First-principles data

t-Hf0.5Zr0.5O2 (100) slab in vacuum (P42/nmc, 8 cation layers), uncapped, 1×2 surface supercell, Hf and Zr each occupying every other cation plane, face indexed on a 3.6 × 3.6 × 5.2 Å lattice by r2SCAN+rVV10 (remark: not checked against measurements; it may have no barrier to the lower form; only metastable) -> spacing between cation layers 7 and 8 (counted from the face with the higher vacuum level) 1.367 Å